DFT results

With r2SCAN molecular dynamics, we obtain for the recoil ejection of Br from the surface of a-HfO2, initially bare, after adding HBr at 7.5 nm⁻² (kick along the outward normal to the Br atom, which has no covalent bonds to the surface and lies 2.23 Å below the highest atom, 1.19 nm² cell at 0 K, one trajectory after a recoil of 5.44 eV) (remark: a learned potential made the glass) a rise of the Br (at 14.8 fs) of 0.53 Å, a rise of the Br (at 29.8 fs) of 1.04 Å, a rise of the Br (at 44.8 fs) of 1.52 Å, a rise of the Br (at 61.3 fs) of 2.01 Å, a rise of the Br (at 79.3 fs) of 2.51 Å and a rise of the Br (at 98.8 fs) of 3.01 Å.